InMnGaF6 in P312 by PBEsol+DMFT → maximum long-time d-shell magnetic moment in the paramagnetic phase 4.921 μB, largest instantaneous d-shell magnetic moment 4.928 μB
magnesium nickel phosphide (Mg<sub>3</sub>Ni<sub>4</sub>P<sub>4</sub>) in No. 12, neutral B at an interstitial site, 33-atom cell, chemical potentials of the pure elements by DFT (PBEsol) → E<sub>f</sub> 1.58 eV
lanthanum yttrium oxide (La<sub>2</sub>YO<sub>3</sub>) in No. 164 by SevenNet-0 (machine-learned potential) → formation enthalpy -2.86 eV atom⁻¹
(010)-oriented HgZn<sub>4</sub>S<sub>2</sub>Te<sub>3</sub> surface in No. 8, 8.3 Å thick by HSE06 hybrid DFT → ionization energy 5.90 eV
beryllium zinc selenide (BeZnSe<sub>2</sub>) in No. 26, (010) facet, 19.8 Å thick by HSE06 hybrid DFT → surface energy γ 0.41 J/m²
Hf-Cu-Al compound HfCu<sub>4</sub>Al in No. 216, Ag substituting for Cu, site fraction 1/16 by SevenNet-0 (machine-learned potential) → substitutional energy 0.61 eV
Ag-Cu compound AgCu in No. 65 by EAM (force field) → wavenumber of the lowest-lying optical phonon at the Brillouin zone centre (negative if imaginary) 78.17 cm^-1
cobalt nickel oxide (Co<sub>3</sub>Ni<sub>2</sub>O<sub>8</sub>) in No. 12, (100) facet, 8.9 Å thick by MACE-MPA-0 (machine-learned potential) → surface energy γ 1.05 J/m²
ScPd2Ni in P4/mmm, Cu substituting for Ni, 25% Cu by HSE12s → near-Fermi-level density of states (DOS, window half-width ≈ 0.4 eV) 0.120 states/eV per atom, spin polarisation near the Fermi level -12.43 %, total spin magnetic moment of the cell 1.996 μB, maximum local spin moment 1.025 μB
Sc-Ag-Zn-In compound Sc<sub>4</sub>AgZn<sub>2</sub>In in No. 166, Al substituting for Zn, site fraction 1/8 by SevenNet-l3i5 (machine-learned potential) → substitutional energy -0.21 eV
Y-Ga compound Y<sub>5</sub>Ga<sub>4</sub> in No. 12 by r²SCAN+D3(BJ)-ATM → computed energy band gap 0.00 eV
HfAs in R3m, neutral Hf interstitial, 28-atom cell by HISS → near-Fermi-level density of states (DOS, window half-width ≈ 0.4 eV) 0.313 states/eV per atom
hafnium tin oxide (HfSnO<sub>4</sub>) in No. 30 by DFT (PBEsol) → atomic volume 12.0 A^3/atom
ScTeI in No. 156, neutral vacancy on the Te sublattice, 27-atom cell, chemical potentials of the pure elements by r²SCAN+D3(BJ) → E<sub>f</sub> 3.73 eV
Ni-Au-Sn compound Ni<sub>2</sub>AuSn<sub>4</sub> in No. 166, In substituting for Au, site fraction 1/4 by DFT-LDA (remark: doubtful: it includes the strain energy of another functional's geometry) → substitutional energy 0.65 eV
InGa<sub>2</sub>P<sub>2</sub>Sb in No. 44, Si substituting for P (next to 4 Ga), site fraction 1/10 by r2SCAN meta-GGA → unit cell dimension a 4.016 Å, b lattice parameter 4.140 Å, lattice constant c 17.87 Å, mean dopant–neighbour distance over the 4 closest atoms 2.413 Å, ΔV/V (per-atom volumes) 0.289 %
cadmium mercury zinc selenide (CdHg<sub>2</sub>Zn<sub>2</sub>Se<sub>5</sub>) in No. 44, (010) facet, 8.3 Å thick by HSE06 hybrid DFT → mean nearest-neighbor separation 2.511 Å, geometric slab thickness excluding atomic radii 7.028 Å, separation of the closest pair of atoms 2.410 Å
GeSi<sub>2</sub> in No. 194, neutral vacancy on the Ge sublattice, 36-atom cell, Si-rich growth conditions by DFT (PBEsol) → E<sub>f</sub> 2.33 eV
Ni2AuSn2 in P3m1, (11-20) surface, 6.4 Å film by DFT-LDA (remark: doubtful) → near-Fermi-level density of states (DOS, window half-width ≈ 0.2 eV) 0.630 states/eV per atom
potassium zinc arsenide (KZnAs) in No. 187, P substituting for As, site fraction 1/12 by HSE06 hybrid DFT → computed largest gap near E<sub>F</sub> 1.112 eV, computed occupied-unoccupied gap 1.112 eV
Zr5C4N in Immm, (010) surface, 7.0 Å film by SG4 (remark: doubtful: it includes the strain energy of another functional's geometry) → surface energy γ 1.83 J/m²
RbSbS2 in P-1 by r2SCAN meta-GGA → computed energy band gap 2.23 eV
Y2RuNi3P4 in P-4m2, neutral P interstitial, 30-atom cell, from the pure elements by HSE06 hybrid DFT (remark: doubtful: it includes the strain energy of another functional's geometry) → E<sub>f</sub> 2.90 eV
Ir-Pt-Ni-Pd compound Ir<sub>6</sub>Pt<sub>4</sub>NiPd in No. 2 by r2SCAN meta-GGA → atomic volume 14.3 A^3/atom
IrRhZnSi in F-43m, (110) surface, 6.3 Å film by BEEF-vdW → E<sub>vac</sub> − E<sub>F</sub> 5.17 eV
calcium gold arsenide (CaAuAs), (11-20) slab, ~11 Å thick, indexed on the ordered crystal's axes, outermost As replaced by Bi by DFT (PBEsol) (remark: doubtful) → E<sub>vac</sub> − E<sub>F</sub> 3.69 eV
Sr-Ni compound Sr<sub>2</sub>Ni<sub>3</sub> in No. 64 by HSE06 hybrid DFT → computed energy band gap 0.00 eV
LuPo in Fm-3m, (110) surface, 8.7 Å film by DFT (PBEsol) → surface energy γ 0.59 J/m²
strontium copper germanide (SrCuGe) in No. 109, (110) facet, 12.1 Å thick by r²SCAN+D3(BJ)-ATM → E<sub>vac</sub> − E<sub>F</sub> 3.38 eV
titanium selenide (Ti<sub>3</sub>Se) in No. 82 by DFT (PBEsol) → near-Fermi-level density of states (DOS, window half-width ≈ 0.4 eV) 0.870 states/eV per atom, modulus of rigidity (Hill average) 64.14 GPa, VRH Young's modulus 166.9 GPa, C11 218.1 GPa, C12 113.4 GPa, C13 84.66 GPa
Ti-Ta-Pt-Al compound TiTaPtAl<sub>3</sub> in No. 38, (010) facet, 11.6 Å thick by DFT (PBEsol) → near-Fermi-level density of states (DOS, window half-width ≈ 0.2 eV) 0.631 states/eV per atom
KCdCl3 in Imma, O substituting for Cl (4-fold site), 1 in 18 by r²SCAN+D3(BJ)-ATM → total spin magnetic moment of the cell 1 μB, maximum local spin moment 0.906 μB